Benchmark for Mn11Ge8 (Pnma)

Net moment
- calculated, r²SCAN: 1.717 μB/atom
- experiment: 0.029 μB (saturation moment per atom, Mn11Cr8 type, ferromagnetic state above 150 K)

Density
- calculated, r²SCAN: 7.35 g/cm³
- experiment: 7.38 g/cm³ (orthorhombic)
- experiment: 7.39 g/cm³ (orthorhombic, X-ray)